Computed values

Co2FeGa (Fm-3m), (210) surface
functional: r2SCAN meta-GGA
E_vac − E_F: 4.3 eV

Ta13ZnC14 (R-3), (10-11) surface
functional: r2SCAN meta-GGA
E_vac − E_F: 4.1 eV

NaTa2Si4N8 (Pnnm), (010) surface
functional: r2SCAN meta-GGA
E_vac − E_F: 2.0 eV

Zr5Al13Ge2 (zirconium aluminum germanide) (Immm, orthorhombic), (101) surface plane
functional: r2SCAN meta-GGA
E_vac − E_F: 3.8 eV

intermetallic Zr2Ni2Sn (P4_2/mnm, tetragonal), (112) surface plane, spin-unpolarized
functional: r2SCAN meta-GGA
E_vac − E_F: 3.9 eV

YNiSi3 (Cmmm), (111) surface, no spin
functional: r2SCAN meta-GGA
E_vac − E_F: 3.9 eV

2H-germanium, (10-13) surface plane
functional: r2SCAN meta-GGA
E_vac − E_F: 4.5 eV
measured: Ge (Fd-3m): work function = 4.62 eV (photoelectric threshold)

TiV2C2 (titanium vanadium carbide) (R-3m, rhombohedral), (01-18) surface plane
functional: DFT-LDA
E_vac − E_F: 4.2 eV

Ta5Au6C4 (P-3m1), (0001) surface
functional: r2SCAN meta-GGA
E_vac − E_F: 5.0 eV

Pt4Si3As (P2_1, monoclinic), (10-1) surface plane
functional: GGA-PBEsol
E_vac − E_F: 4.8 eV

B2 PdBe (Pm-3m, cubic), (210) surface plane
functional: r2SCAN meta-GGA
E_vac − E_F: 4.6 eV

intermetallic ScGa3Al2 (P-3m1, trigonal), (10-10) surface plane
functional: r2SCAN meta-GGA
E_vac − E_F: 4.0 eV

intermetallic Cu6AgAu5 (C2/m, monoclinic), (001) surface plane
functional: r2SCAN meta-GGA
E_vac − E_F: 4.9 eV

intermetallic Sc2HfTaRu4 (R-3m, rhombohedral), (01-12) surface plane
functional: r2SCAN meta-GGA
E_vac − E_F: 3.4 eV

Ir4SnSb3 (iridium tin antimonide) (Pmmn, orthorhombic), (112) surface plane
functional: r2SCAN meta-GGA
E_vac − E_F: 4.5 eV

AcSi2 (actinium silicide) (P6/mmm, hexagonal), (10-11) surface plane
functional: GGA-PBEsol
E_vac − E_F: 3.7 eV